First-principles data

compound; symmetry; theory; mixing energy relative to InAl₃As₃Sb and InAl₃As₃Bi in the P3m1 structure [meV atom⁻¹]
monoclinic Al₆As₆BiIn₂Sb; Cm; DFT-HSE06; 0.163